Calculated properties

formula; symmetry; case; method; remark; result
AgV3; Cmmm, No. 65; in the V3Zn lattice; HSE12s; -; "density of states N(E) averaged over approximately EF ± 0.2 eV 0.624 states/eV per atom; mean carrier speed at the Fermi energy 4.734 10⁵ m/s"
WC-type niobium mononitride; -; +3.6% shear, axes [11-20] and [0001]; LAK; -; "density of states N(E) averaged over approximately EF ± 0.2 eV 0.066 states/eV per atom; strain energy 9.536 meV/atom; shear stress τ 7.604 GPa"
PdAu2Sn4; R-3m; +3% uniaxial strain along [0001], other dimensions held; r²SCAN; -; "density of states N(E) averaged over approximately EF ± 0.2 eV 0.399 states/eV per atom; strain energy 6.935 meV/atom; longitudinal stress in uniaxial tension (+) or compression (−) 3.128 GPa"
Hf3Te5Se; R3, No. 146; in the Ti3Te5Se lattice; rVV10; -; density of states N(E) averaged over approximately EF ± 0.2 eV 0.324 states/eV per atom
Ta2HfC2; Immm, No. 71; -; SCAN+rVV10; -; density of states N(E) averaged over approximately EF ± 0.2 eV 0.283 states/eV per atom
NiAlW2; Pmm2, No. 25; in the W2IrNi lattice; HSE; -; "density of states N(E) averaged over approximately EF ± 0.2 eV 0.669 states/eV per atom; mean carrier speed at the Fermi energy 3.037 10⁵ m/s"
Li2RhIn; F-43m; -; HSE; -; "density of states N(E) averaged over approximately EF ± 0.2 eV 0.300 states/eV per atom; mean carrier speed at the Fermi energy 8.983 10⁵ m/s"
Ti2HfSSe5; P3m1, No. 156; -; rVV10; -; density of states N(E) averaged over approximately EF ± 0.2 eV 0.234 states/eV per atom
La3Ge; I4/mmm, No. 139; in the La3Sn lattice; GGA-PBEsol; -; "density of states N(E) averaged over approximately EF ± 0.2 eV 1.275 states/eV per atom; mean carrier speed at the Fermi energy 3.742 10⁵ m/s; isotropically averaged Drude plasma energy 4.513 eV; ab-plane unscreened plasma frequency 4.653 eV; ρ × λ (directional average) 11.03 10⁻¹⁶ Ω m²; basal-plane ρλ 10.20 10⁻¹⁶ Ω m²"
Ti4C3; Cmmm, No. 65; -; r²SCAN; -; density of states N(E) averaged over approximately EF ± 0.2 eV 0.444 states/eV per atom
La2PdNiSb2; P-6m2; -; GAM; doubtful: it relaxed to a cell whose proportions differ from the given one's by over 8%; density of states N(E) averaged over approximately EF ± 0.2 eV 0.389 states/eV per atom
Sc2AgGa3; P3m1; on the lattice of Sc2CuGa3; GGA-PBEsol; -; density of states N(E) averaged over approximately EF ± 0.2 eV 0.301 states/eV per atom
Sn4Cu2Pd; R-3m, No. 166; -; GGA-PBEsol; -; "density of states N(E) averaged over approximately EF ± 0.2 eV 0.368 states/eV per atom; shear modulus (VRH average) 31.44 GPa; Young's modulus (Voigt–Reuss–Hill average) 84.49 GPa; elastic stiffness coefficient c11 125.5 GPa; elastic stiffness coefficient c12 80.89 GPa; elastic stiffness coefficient c13 63.50 GPa"
AlWNb; I4mm, No. 107; in the VWAl lattice; r²SCAN; -; "density of states N(E) averaged over approximately EF ± 0.2 eV 0.468 states/eV per atom; mean carrier speed at the Fermi energy 4.292 10⁵ m/s; isotropically averaged Drude plasma energy 4.163 eV; ab-plane unscreened plasma frequency 3.994 eV; intraband plasma frequency ωp (E ∥ c) 4.481 eV; ρ × λ (directional average) 14.59 10⁻¹⁶ Ω m²"
BaAl2Zn2; I4/mmm; -; rev-vdW-DF2; -; density of states N(E) averaged over approximately EF ± 0.2 eV 0.425 states/eV per atom
Pt2Se3Te; P3m1, No. 156; -; optPBE-vdW; -; density of states N(E) averaged over approximately EF ± 0.2 eV 0.305 states/eV per atom
YTiGe; P4/nmm; on the lattice of YZrGe; r2SCAN+SOC; -; density of states N(E) averaged over approximately EF ± 0.2 eV 0.961 states/eV per atom
TiNbGa6; P4/mmm; -; r2SCAN+rVV10; -; density of states N(E) averaged over approximately EF ± 0.2 eV 0.209 states/eV per atom
ReV; Pm-3m, No. 221; -; DFT-LDA; -; "density of states N(E) averaged over approximately EF ± 0.2 eV 0.480 states/eV per atom; mean carrier speed at the Fermi energy 5.339 10⁵ m/s"
Fe2Co3Ge; P-3m1; -1% uniaxial strain along [0001]; MS-PBEl; -; "density of states N(E) averaged over approximately EF ± 0.2 eV 0.396 states/eV per atom; spin polarization around the Fermi energy -15.99 %; largest single-site spin moment (m_max) 2.992 Bohr magnetons"
NbMoVS6; Cm, No. 8; -; MGGAC; -; density of states N(E) averaged over approximately EF ± 0.2 eV 0.359 states/eV per atom
LaTaNbPt2; I-4m2; -; HSE; -; density of states N(E) averaged over approximately EF ± 0.2 eV 0.923 states/eV per atom
Ru2Mo3Cr; R-3m, No. 166; -2.4% (11-20) biaxial strain; r2SCAN+SOC; -; "density of states N(E) averaged over approximately EF ± 0.2 eV 0.631 states/eV per atom; strain energy 25.31 meV/atom; mean biaxial stress (tension positive) -11.71 GPa"
AuSn; P-6m2; -; r²SCAN; -; "density of states N(E) averaged over approximately EF ± 0.2 eV 0.422 states/eV per atom; mean carrier speed at the Fermi energy 10.96 10⁵ m/s"